Calculated properties

ScHfAs (Pmm2) by MS-B86bl (remark: doubtful) → enthalpy of mixing ΔH<sub>mix</sub> from the P4/nmm end members Sc<sub>2</sub>As and Hf<sub>2</sub>As 55.90 meV per atom